Simulation summary

When Rh₃Cu (No. 221) is calculated with GGA-PBEsol, the shear modulus (Hill average) is 108.6 GPa, the Young's modulus (Hill average) is 285.4 GPa, the highest zone-centre vibration of the computed cell is 235.6 cm⁻¹, the energy of mixing from Rh and Cu in the Fm-3m structure is 116.6 meV/atom, the Poisson's ratio (Hill average) is 0.314 and the longitudinal speed of sound in a polycrystal is 5.826 km/s.
When TiTa2NbN4 (I-4m2) is calculated with LDA (remark: doubtful: it includes the strain energy of another functional's geometry), the formation energy is -1.56 eV per atom.
When NaCl-type barium telluride is calculated with GGA-PBE, the calculated band gap is 1.62 eV.
We ran GGA-PBEsol on Heusler ZrNi2In (Fm-3m) (remark: without LO-TO splitting) and found that its highest zone-center phonon frequency is 202 cm⁻¹.